Simulation summary

According to r2SCAN ΔSCF on r2SCAN+rVV10 geometries, a Si atom (in a molecule with no bond to the surface; bonded to 3 O and C) of intact adsorbed (3-aminopropyl)triethoxysilane on hydroxylated α-Al2O3(0001), with 15.3 bridging OH per nm² (coverage 0.73 per nm²) (remark: not checked against measurements) has a core-level Si 2p3/2 binding-energy shift (relative to Si bonded to 3 O and C in gaseous APTES) of -0.16 eV, an initial-state part of the Si 2p3/2 shift (relative to Si bonded to 3 O and C in gaseous APTES) of 0.57 eV and a final-state (screening) part of the Si 2p3/2 shift (relative to Si bonded to 3 O and C in gaseous APTES) of -0.73 eV.

At the HSE06 ΔSCF on r2SCAN+rVV10 geometries level, a Si atom (in Cl3Si; bonded to 3 Cl, and to N of the surface) of the adsorbed product of the step Si2Cl6 → SiCl3* + SiCl3* (SiCl3 = trichlorosilyl) on clean AlN(101̄0) surface (adsorbed at a surface density of 1.08 × 10¹⁴ per cm²) (remark: not checked against measurements; the product may have lower forms) shows a Si 2p3/2 BE shift (reference: Si attached to Si and 3 Cl in Si₂Cl₆ vapor) of -0.88 eV.

According to r2SCAN ΔSCF on r2SCAN+rVV10 geometries, a Si atom (in C8H20N2Si; bonded to H and 2 N, and to 2 Mo of the surface) of reacted SiH2(NEt2)2 (split into C8H21N2Si (on Mo) and H (on Mo)) on bare (110)-oriented molybdenum surface (adsorbed at a surface density of 0.65 × 10¹⁴ per cm²) (remark: not checked against measurements; other products may be lower) has a core-level Si 2p3/2 binding-energy shift (relative to Si bonded to 2 H and 2 N in gaseous SiH2(NEt2)2, after adding the adsorbate-free surface's work function) of -0.91 eV, an initial-state part of the Si 2p3/2 shift (relative to Si bonded to 2 H and 2 N in gaseous SiH2(NEt2)2, after adding the adsorbate-free surface's work function) of 1.86 eV and a final-state (screening) part of the Si 2p3/2 shift (relative to Si bonded to 2 H and 2 N in gaseous SiH2(NEt2)2, after adding the adsorbate-free surface's work function) of -2.77 eV.

At the PBEsol ΔSCF on r2SCAN+rVV10 geometries level, a Si atom (in C8H23OSb2Si2; bonded to 3 C and Sb; one of 2 alike) of the adsorbed product of the step O-Sb(OEt)2* + Sb(SiMe3)3 → O-Sb(OEt)(Sb(SiMe3)2)* + SiMe3(OEt) (earlier: Sb(OEt)3 binds at O-H and loses OEt as EtOH) on α-cristobalite SiO2(101) with 4.9 single silanols per nm² (coverage 0.61 per nm²) (remark: not checked against measurements; the product may have lower forms; less sure, as electrons probably drifted into a level that the hole pulls down) shows a core-level Si 2p3/2 binding-energy shift (relative to Si bonded to 3 C and Sb in gaseous Sb(SiMe3)3) of 0.38 eV.

At the PBEsol ΔSCF on r2SCAN+rVV10 geometries level, a Si atom (bonded to N and 3 C; one of 2 alike) of intact adsorbed SiMe3(NHSiMe3) on clean (100) surface of germanium with p(2×2) ordering of buckled dimers (adsorbed at a surface density of 0.78 × 10¹⁴ per cm²) (remark: not checked against measurements) shows a core-level Si 2p3/2 binding-energy shift relative to Si bonded to N and 3 C in gaseous SiMe3(NHSiMe3) of 0.14 eV.

According to RPBE ΔSCF on r2SCAN+rVV10 geometries, a Si atom (in Cl5Si2; bonded to 3 Cl and Si) of the adsorbed product of the step O-H* + Si2Cl6 → O-Si(SiCl3)Cl2* + HCl (SiCl3 = trichlorosilyl) on O-terminated TiN(111) (1 ML of O on the sites of the next N layer, with H on one third of the O atoms) (adsorbed at a surface density of 1.08 × 10¹⁴ per cm²) (remark: not checked against measurements; an idealized termination; the product may have lower forms) has a vacuum-referenced Si 2p3/2 binding-energy shift (work function of the adsorbate-free surface added) vs. gas-phase Si₂Cl₆ (Si bonded to 3 Cl and Si) of -2.64 eV.

According to RPBE ΔSCF on r2SCAN+rVV10 geometries, a Si atom (bonded to C and 3 Cl) of intact adsorbed SiMeCl3 on 0.25 ML O(hcp)/Ru(0001)-(2×2) (adsorbed at a surface density of 0.99 × 10¹⁴ per cm²) (remark: not checked against measurements; at best metastable, as a reacted form is lower) has a core-level Si 2p3/2 binding-energy shift (relative to Si bonded to C and 3 Cl in gaseous SiMeCl3, after adding the adsorbate-free surface's work function) of -1.27 eV.

According to r2SCAN ΔSCF on r2SCAN+rVV10 geometries, a Si atom (in SiH3; bonded to 3 H, and to As of the surface) of the adsorbed product of the step SiH3(NiPr2) → SiH3* + NiPr2* on clean InAs(110) surface (adsorbed at a surface density of 0.64 × 10¹⁴ per cm²) (remark: not checked against measurements; the product may have lower forms) has a Si 2p3/2 CLS (reference: Si bonded to 3 H and N in SiH₃(NiPr₂) gas) of -1.15 eV, an initial-state Si 2p3/2 CLS vs. Si bonded to 3 H and N in gas-phase SiH₃(NiPr₂) of 1.05 eV and a final-state part of the Si 2p3/2 binding-energy shift vs. Si bonded to 3 H and N in gas-phase SiH₃(NiPr₂) of -2.20 eV.